First-principles data

When YCu2O4 [C2/c] is calculated with r²SCAN+U, the magnetic moment per atom is 0.00 μ_B/atom.
We ran a learned potential, on a structure that the potential relaxed and DFT didn't on orthorhombic MnHgGeO4 [No. 62] and found that its MLIP-relaxed volume (no DFT relaxation) is 13.28 Å³/atom, its formation energy from a machine-learning potential on its own relaxed structure without DFT relaxation is -1.572 eV per atom and its MLP-predicted formation energy with respect to competing phases for a structure relaxed by the MLP only, without DFT is 73 meV per atom.
When orthorhombic MnVC [No. 31] (double counting: fixed, bands: pbesol, kelvin: 600) is calculated with PBEsol+DMFT at 600 K with a fixed double counting, the percentage of magnetic-ion-derived states at the poorer edge of the DMFT gap Eg, reported as 0 if Eg is zero or set by a wide band is 0.00 %.
When tetragonal AgRuV2 [No. 119] is calculated with r2SCAN meta-GGA, the density is 8.93 g/cm3, the ΔE vs. competing phases is 530 meV per atom, the atomization energy per atom is 4.38 eV per atom and the density of states at the Fermi level is 0.85 per eV per atom.
We ran r2SCAN meta-GGA on monoclinic Mn3O2Se [No. 15] and found that its magnetic moment per atom is 0.00 μ_B/atom.
When trigonal TiAlN [No. 164] is calculated with r2SCAN meta-GGA (remark: the magnetic order is undecided), the largest site-resolved magnetic moment is 0.19 μB, the saturation magnetisation μ_0M_s is 0.15 T, the abs((N_↑ − N_↓)/(N_↑ + N_↓)) at EF is 34 % and the energy of the lowest non-ferromagnetic order relative to the ferromagnetic state is 2 meV per magnetic atom.
When the rhombohedral As2Te3(11-20) surface [No. 161] is calculated with r²SCAN+rVV10, the surface energy per unit area is 0.45 J m⁻².
When tetragonal Ta2O3 [No. 83] is calculated with r²SCAN+rVV10, the average potential for lithium uptake down to 0.05 V is 0.79 V, the gravimetric Li capacity (0.05 V lower cut-off) is 392 mAh/g and the ΔV/V0 after Li uptake to a lower cutoff of 0.05 V is 80 %.
We ran r²SCAN+rVV10 on VPS3 [Pnnm] and found that its G is 47 GPa and its E is 113 GPa.
When tetragonal Ba3B2 [No. 139] is calculated with r2SCAN meta-GGA, the density is 3.52 g/cm3, the atomization energy per atom is 3.72 eV per atom and the density of states at the Fermi level is 0.33 per eV per atom.
We ran r2SCAN meta-GGA on Sc2FeRu [Fm-3m] and found that its volume is 16.6 Å³/atom.
When VSbO4Se [P21] is calculated with r²SCAN+U+rVV10, the volume is 14.9 Å³/atom.
We ran r²SCAN+rVV10 on tetragonal SnHg2S4 [No. 111] and found that its magnetic moment per atom is 0.00 μ_B/atom.
When the rhombohedral Mn5Ta4Zr(10-14) surface [No. 166] (NSP calculation) is calculated with r2SCAN meta-GGA, the surface energy per unit area is 3.32 J m⁻².
We ran r²SCAN0 on Li3AlF6 [R3] and found that its calculated Eg (direct) is 12.53 eV, its density is 2.99 g/cm3 and its ΔE vs. competing phases is -19 meV per atom.
We ran r2SCAN meta-GGA on V13O16 [C2] and found that its density is 5.17 g/cm3, its ΔE vs. competing phases is 41 meV per atom and its atomization energy per atom is 6.10 eV per atom.
When ThCN [C2/m] is calculated with r2SCAN meta-GGA, the density is 8.42 g/cm3, the ΔE vs. competing phases is 30 meV per atom and the atomization energy per atom is 7.26 eV per atom.
We ran r²SCAN+U on rhombohedral OsNi3O6 [No. 146] and found that its largest site-resolved magnetic moment is 1.64 μB, its saturation magnetisation μ_0M_s is 0.00 T and its abs((N_↑ − N_↓)/(N_↑ + N_↓)) at EF is 100 %.
When MnFeSnSe3 [R3m] is calculated with r²SCAN+rVV10 (remark: the magnetic order is undecided), the largest site-resolved magnetic moment is 4.17 μB and the saturation magnetisation μ_0M_s is 0.00 T.
When Cu2Se [C2/m] is calculated with r²SCAN+rVV10, the enthalpy of formation is -0.09 eV per atom. Experimentally, Cu2Se (phase not stated) has a formation enthalpy of -59.4 kJ/mol, or -0.205 eV/atom (298 K).
We ran r²SCAN+U on ZnCrF4 [P3] (remark: the magnetic order is undecided) and found that its magnetic moment per atom is 0.17 μ_B/atom.
When tetragonal VMg8O9 [No. 139] is calculated with r2SCAN meta-GGA, the largest site-resolved magnetic moment is 2.11 μB, the saturation magnetisation μ_0M_s is 0.00 T and the energy of the lowest non-ferromagnetic order relative to the ferromagnetic state is -269 meV per magnetic atom.
We ran r²SCAN+rVV10 on triclinic NbTaAg2Te5 [No. 2] and found that its density is 8.08 g/cm3, its ΔE vs. competing phases is 41 meV per atom, its atomization energy per atom is 4.09 eV per atom and its density of states at the Fermi level is 0.27 per eV per atom.
We ran r2SCAN meta-GGA on tetragonal Be3Rh4Co5 [No. 123] and found that its magnetic moment per atom is 0.00 μ_B/atom.
We ran r2SCAN meta-GGA on cubic ScY3P4 [No. 221] and found that its enthalpy of formation is -1.79 eV per atom.
We ran r²SCAN+U on triclinic CrFeCuO3 [No. 2] and found that its density is 5.90 g/cm3, its ΔE vs. competing phases is 77 meV per atom and its density of states at the Fermi level is 0.14 per eV per atom.
When the (111) surface of Zr2Ir3Pt3 [P4mm] is calculated with r2SCAN meta-GGA, the surface energy per unit area is 2.56 J m⁻².
We ran r2SCAN meta-GGA on tetragonal ZrGe2N4 [No. 91] and found that its magnetic moment per atom is 0.00 μ_B/atom.
We ran r2SCAN meta-GGA on orthorhombic Li2SiO3 [No. 36] and found that its enthalpy of formation is -2.73 eV per atom. In experiments on it, the formation enthalpy is -1649.5 kJ/mol (orthorhombic, 298.15 K).
We ran r2SCAN meta-GGA on the tetragonal Zn2Ru4Fe2Mo2TiSb(102) surface [No. 139] and found that its surface energy per unit area is 2.27 J m⁻².
We ran r²SCAN+rVV10 on orthorhombic CrScLiAs2 [No. 62] and found that its atomization energy per atom is 3.98 eV per atom.
When tetragonal GaMn4Ti5 [No. 123] is calculated with DFT (PBEsol), the G is 63 GPa and the E is 169 GPa.